First-principles data

tetragonal intermetallic BaMgCoGa2 (#123) | HSE06 | calculated energy gap 0.0 eV